DFT results

Q: What does r2SCAN give for the V_K⁰ defect in KTlCl₂ [R3̄m] (28-atom cell, chemical potentials of the pure elements)?
A: The E_form is 4.91 eV.

Q: What does HSE06 give for the V_C⁰ defect (site 1 of 5) in Si₇C₅ [Pm] (48 atoms/cell)?
A: The D(E) averaged from about 0.4 eV below to about 0.4 eV above EF is 0.140 states/eV per atom.

Task: estimate the LDA result for the V_Sb⁰ defect in LaCu₂Sb₂S₂O₄ [I4/mmm] (44-atom cell, chemical potentials of the pure elements) (remark: doubtful: it includes the strain energy of another functional's geometry).
Answer: E_form 2.88 eV

Q: What does MS-B86bl give for the Zn_Si⁰ defect in CaZn₂AlSi [I4̄m2] (25-atom cell, chemical potentials of the pure elements) (remark: doubtful: it includes the strain energy of another functional's geometry)?
A: The E_form is -0.25 eV.

Task: estimate the r²SCAN+D3(BJ)-ATM result for the N_O defect in SrZnO₂ [P3₁21] (on 1 of 18 sublattice sites).
Answer: net spin magnetisation per cell 1 Bohr magnetons and highest spin moment of any atom 0.647 Bohr magnetons

Task: estimate the HSE06+D3 result for Hg₆AsP₃Cl₄ [P1].
Answer: average distance between P and its 3 nearest neighbours 2.367 Å

Task: estimate the r²SCAN+SOC result for Bi substituting for Sn in La3SnO3 [C2/m] (1 in 4) (remark: doubtful: the average over energy may be far from the value at the Fermi level itself, and can even change the other way).
Answer: D(E) averaged from about 0.4 eV below to about 0.4 eV above EF 0.198 states/eV per atom

Task: estimate the PBEsol result for Au₂CuSn₄ [C2/m].
Answer: θD from the mean sound velocity 194.6 K

Q: What does PBEsol give for MgFeF4 [C2/c]?
A: The V/N is 11.2 Å3/atom.

Task: estimate the MACE-MPA-0+D3(BJ) (machine-learned potential) result for ordered Sn₀.₅Si₀.₅O₂ [Cc].
Answer: frequency of the highest optical mode at Γ in the computed cell 1030 cm-1

Task: estimate the r2SCAN result for full-Heusler ScPd₂Pb.
Answer: V/N 18.4 Å3/atom

Task: estimate the LDA result for the In_Si defect in HfNi₂Si₂ [I4/mmm] (on 1 of 10 sublattice sites) (remark: doubtful: it includes the strain energy of another functional's geometry).
Answer: ΔE_sub 2.58 eV